DFT results

crystal	space group	theory	result
AsMg₂Pd₉	P4/mmm	DFT (r2SCAN)	mean Bader basin volume (Mg) 5.4 Å³; mean Bader basin volume (Pd) 17.3 Å³; mean Bader basin volume (As) 15.1 Å³
Cu4In	Imma	DFT (r2SCAN)	volume 13 Å³ per atom
Al₃Zn₁₃	Amm2	DFT (r2SCAN)	electrons per atom (filled shells, Zn 3d) 10; band centre from the Fermi level (filled shells, Zn 3d) -8.08 eV; electrons per atom (filled shells, Al 3p) 3.0; band centre from the Fermi level (filled shells, Al 3p) -4.68 eV
Al₄Fe₅V	P4/mmm	r2SCAN + SOC	spin magnetisation 0.25 T
AuCs₂F₈I	Immm	DFT (r2SCAN)	distance to the next valence band 1.15 eV
PSb₃Y₄	Cmmm	r2SCAN+rVV10	nearest neighbours (Y–P) 2.92 Å; nearest neighbours (Y–Sb) 3.03 Å
CuMgO₈Pu₂	Cmmm	hybrid DFT (HSE06)	computed band gap 2.2 eV
zinc uranate	Cmmm	hybrid DFT (HSE06)	computed least direct gap 3.77 eV; computed band gap with spin-orbit coupling 3.35 eV; computed least direct gap with spin-orbit coupling 3.45 eV